Computed values

MACE-MPA-0 (machine-learned potential) gives Ti$_{3}$Ni$_{3}$GeSi$_{2}$ (P$\bar{6}$) a mean atomic volume of 13 Å^3/atom.